First-principles data

## Heusler Ru2TiGa
r2SCAN results
reflectivity (450 nm): 51 %
reflectivity (550 nm): 51 %
reflectivity (633 nm): 50 %
reflectivity (650 nm): 50 %

## Mg5RhAu2 in Pbam
r2SCAN results
reflectivity (450 nm): 64 %
reflectivity (550 nm): 68 %
reflectivity (633 nm): 70 %
reflectivity (650 nm): 71 %

## ScFe5 in F-43m
r2SCAN results
reflectivity (450 nm): 56 %
reflectivity (550 nm): 59 %
reflectivity (633 nm): 65 %
reflectivity (650 nm): 65 %

## YAlB4 in Pbam
r2SCAN results
reflectivity (450 nm): 41 %
reflectivity (550 nm): 45 %
reflectivity (633 nm): 49 %
reflectivity (650 nm): 49 %

## YIn2GeTe4 in P2/m
r2SCAN+rVV10 results
reflectivity (450 nm): 52 %
reflectivity (550 nm): 48 %
reflectivity (633 nm): 52 %
reflectivity (650 nm): 51 %

## La3Mg2Ag in P4/mmm
r2SCAN results
reflectivity (450 nm): 52 %
reflectivity (550 nm): 53 %
reflectivity (633 nm): 60 %
reflectivity (650 nm): 61 %

## Sc5Ir6Zn in Immm
r2SCAN results
reflectivity (450 nm): 37 %
reflectivity (550 nm): 53 %
reflectivity (633 nm): 61 %
reflectivity (650 nm): 62 %

## Gd2CCl in R-3m
r2SCAN results
reflectivity (450 nm): 27 %
reflectivity (550 nm): 22 %
reflectivity (633 nm): 22 %
reflectivity (650 nm): 21 %

## Mg3Ni2PtIn3 in P-62m
r2SCAN results
reflectivity (450 nm): 57 %
reflectivity (550 nm): 55 %
reflectivity (633 nm): 55 %
reflectivity (650 nm): 55 %

## Sc4SbAs2Se in P2/m
r2SCAN results
reflectivity (450 nm): 38 %
reflectivity (550 nm): 36 %
reflectivity (633 nm): 37 %
reflectivity (650 nm): 37 %

## Na3Cd2IrO6 in C2/m
r2SCAN results
reflectivity (450 nm): 14 %
reflectivity (550 nm): 15 %
reflectivity (633 nm): 13 %
reflectivity (650 nm): 13 %

## ScTiCo in P4/nmm
r2SCAN results
reflectivity (450 nm): 54 %
reflectivity (550 nm): 44 %
reflectivity (633 nm): 50 %
reflectivity (650 nm): 52 %

## WMo11 in Immm
r2SCAN results
reflectivity (450 nm): 60 %
reflectivity (550 nm): 59 %
reflectivity (633 nm): 59 %
reflectivity (650 nm): 59 %

## HfGeS in P4/nmm
r2SCAN results
reflectivity (450 nm): 44 %
reflectivity (550 nm): 43 %
reflectivity (633 nm): 42 %
reflectivity (650 nm): 41 %

## Cs3CaIn2Br9 in P-3m1
r2SCAN+rVV10 results
reflectivity (450 nm): 9 %
reflectivity (550 nm): 6 %
reflectivity (633 nm): 8 %
reflectivity (650 nm): 8 %

## La8AsP3Te4 in R-3m
r2SCAN+rVV10 results
reflectivity (450 nm): 27 %
reflectivity (550 nm): 27 %
reflectivity (633 nm): 20 %
reflectivity (650 nm): 19 %